DFT results

orthorhombic ordered Rb0.5Na2.5As (Immm, No. 71) / MACE-MPA-0 (machine-learned potential) / mean atomic volume: 32.4 Å³/atom
(100) tetragonal Y2Pt2Bi surface (P4/mbm, No. 127), 7.9 Å thick / HSE06 (remark: doubtful: it includes the strain energy of another functional's geometry) / surface energy: 1.22 J/m²
BaSr2Au6, (10-10) surface slab, thickness ≈ 7 Å, indexed as {11-20} in the underlying hexagonal cell, Cu substituted for the outermost Au / LDA / density of electronic states g(E) within roughly 0.2 eV on either side of the Fermi level: 0.387 states/eV per atom
cubic CsSrF3 (Pm-3m, No. 221), S atom occupying a F lattice site, on 1 of 21 sublattice sites / r²SCAN+D4 / total magnetic moment per cell: 1 μB / largest local magnetic moment (spin contribution): 0.789 μB